Mg impurity at the Σ9 (114)[1-10] symmetric tilt grain boundary in face-centered cubic Ir, Ir substitutional site, 0.6 Å off the boundary plane, 1 solute/1.25 nm² by r2SCAN (remark: this method missed its lab check) => E_seg relative to a substitutional site in bulk Ir (negative if bound) -0.48 eV
Sn at the coincidence interface of Ir(111) with O-terminated α-quartz SiO2(0001), one solute atom per 0.83 nm², matched at 13:4 surface cells, rotated by 13.9°, SiO2 strained by -0.4% and -0.4% by RPBE (remark: not checked against measurements; an idealized interface, with no sites tried inside the SiO2; the partner has distorted) => ΔE_seg for the most stable segregation site, bulk Ir substitutional reference (negative = attractive) -2.03 eV